First-principles data

Calculations on monoclinic V₂WTiO₈ (space group Pm) with SevenNet-l3i5 (machine-learned potential) yield a lowest Γ-point phonon frequency excluding acoustic modes (imaginary reported as negative) of 76.22 cm-1.
Calculations on CuPt-ordered Ga₂PAs (uniaxial strain ε = +1.5% along [11-20]) with DFT (PBEsol) yield a lowest Γ-point phonon frequency excluding acoustic modes (imaginary reported as negative) of 65.04 cm-1.